Calculated properties

DFT (r2SCAN) gives phosphorus in an interstitial position in normal spinel magnesium aluminate (remark: the guest may have taken a host atom's site; this charge state isn't settled) a QTAIM charge of the P atom with the defect in the +5 charge state of 3.87 e and a QTAIM charge of the P atom with the defect in the -3 charge state of -2.32 e.
r2SCAN+rVV10 predicts that P on Al's site in Al4Sb3As (space group P-43m) (an ordered alloy) has a QTAIM charge of the P atom with the defect in the +2 charge state of -0.42 e, a QTAIM charge of the P atom with the defect in the +1 charge state of -0.36 e and a QTAIM charge of the P atom with the defect in the 0 charge state of -0.30 e.